First-principles data

1. SiO2 on Si0.75Ge0.25(110) biaxially strained to the Si lattice constant, mean line of the regular Ge atoms inside the Si0.75Ge0.25 in a stack: r2SCAN ΔSCF on HSE06 geometries (remark: one small model of the interface) E_B(Ge 2p, solid, from Si0.75Ge0.25 VBM) − E_B(Ge 2p, GeH4 gas, from E_vac) -7.80 eV